LDA (VWN) predicts that VCrB4 [#47] (remark: doubtful: it includes the strain energy of another functional's geometry) has a mixing energy relative to VB2 and CrB2 in the P6/mmm structure of -6.006 meV/atom.